Computed values

1. freestanding HfO2 membrane with (011) faces and 8 cation layers, derived from the polar oIII polymorph (Pca2_1), polar axis [001], H2O-covered surfaces (5 H2O/37 Å² each): one-shot HSE06 on r2SCAN+rVV10 orbitals and geometries (remark: not checked against measurements; some molecules are loosely bound and turn easily; sensitive to the arrangement of H; the k-mesh can miss a band edge) ionization energy at the positive polar face 4.89 eV, ionization energy (IE) at the face with negative polarization charge 7.38 eV, depth of the conduction band minimum below the vacuum level of the positive polar face 0.56 eV, χ (P⁻ surface) 3.06 eV, calculated energy gap (counting any surface states) 4.32 eV
2. a free-standing (111) film of 3 cation layers cut from polar orthorhombic (Pca21) ZrO2, polar axis c, with 4 × (O replaced by 2 F) on each face per 46 Å² cell: HSE06 on r2SCAN+rVV10 geometries (remark: this method missed its lab check; it may have no barrier to the lower form; only metastable; the k-mesh can miss a band edge) ionisation energy from the bulk band edge (polarisation's positive face) 10.14 eV, ionization energy from the bulk VBM at the negative polar surface 10.72 eV
3. a free-standing (112) film of 8 cation layers cut from tetragonal (P42/nmc) Hf0.5Zr0.5O2, indexed on a 3.6 × 3.6 × 5.2 Å cell, Hf and Zr in alternate planes, with 1 H2O taken up on each face per 37 Å² cell: one-shot HSE06 on r2SCAN+rVV10 orbitals and geometries (remark: not checked against measurements; it may have no barrier to the lower form; sensitive to the arrangement of H; only metastable; the k-mesh can miss a band edge) E_vac − E_VBM at the surface with the higher E_vac 8.34 eV, IE (lower-E_vac face) 8.12 eV, electron affinity of the surface with the higher vacuum level 2.64 eV, E_vac − E_CBM on the side where the vacuum level is lower 2.42 eV, calculated energy gap (counting any surface states) 5.70 eV